an isolated TiO$_{2}$(101) slab of 4 cation layers cleaved from bulk anatase (I41/amd) (2×1 supercell, 2 NH$_{3}$ adsorbed on each surface per 39 Å² cell) was studied in r²SCAN+rVV10 (remark: not checked against measurements), where its average bond length of surface NH$_{3}$ bonded to 1 metal atom equals 2.33 Å, its mean Bader charge of surface μ_1-NH$_{3}$ equals 0.06 e, its average bond length d$_{avg}$ of surface O coordinated to 2 metal atoms equals 1.88 Å, its average Bader charge on surface O atoms bonded to 2 cations equals -1.13 e, its average bond length d$_{avg}$ of surface O coordinated to 3 metal atoms equals 1.97 Å and its average Bader charge on surface O atoms bonded to 3 cations equals -1.20 e. a free-standing (11-20) film of 6 cation layers cut from α (corundum, R-3c) Al2O3 (indexed on a 4.8 × 4.8 × 13.0 Å cell, with 2 NH3 taken up on each face per 36 Å² cell) was studied in r²SCAN+rVV10 (remark: not checked against measurements), where its average bond length of surface NH$_{3}$ bonded to 1 metal atom equals 2.00 Å, its mean Bader charge of surface μ_1-NH$_{3}$ equals -0.03 e, its average bond length d$_{avg}$ of surface O coordinated to 2 metal atoms equals 1.80 Å, its average Bader charge on surface O atoms bonded to 2 cations equals -1.58 e, its average bond length d$_{avg}$ of surface O coordinated to 3 metal atoms equals 1.87 Å and its average Bader charge on surface O atoms bonded to 3 cations equals -1.65 e.